Calculated properties

hydroxylated α-Al2O3(0001), with 15.3 bridging OH per nm², band of the O-H stretch of hydrogen-bonded OH bonded to two Al (one mode per cell) at the reacting site after the step O-MoF5* + H2O → O-MoF4(OH)* + HF (earlier: MoF6 binds at O-H and loses F as HF), 1.4 nm² cell / GGA-PBEsol (remark: not checked against measurements; the product may have lower forms; rough, from few k-points) / infrared intensity per cell, sum of the two in-plane polarizations: 180 km/mol